First-principles data

orthorhombic InHg₂LiS₄ (Pmn2₁)
functional: r²SCAN
volume: 24.4 Å³/atom

orthorhombic PtCo₅Fe₃ (Imm2)
functional: r²SCAN
volume: 11.8 Å³/atom

rhombohedral CaSrNCl (R3m)
functional: PBEsol
volume: 20.3 Å³/atom

orthorhombic Pb₂KCsBr₆ (Amm2)
functional: PBEsol
volume: 35.5 Å³/atom

hexagonal Ga₆HgAg₃Ba₂ (P6̄m2)
functional: HSE12s
volume: 22.5 Å³/atom

orthorhombic V₂TiSi₆ (C222)
functional: r²SCAN
volume: 13.0 Å³/atom

Y2CuAl3 (P3m1)
functional: r²SCAN
volume: 20.6 Å³/atom

tetragonal IrFeCaP₂ (I4̄m2)
functional: PET-OMat-S (machine-learned potential)
volume: 15.4 Å³/atom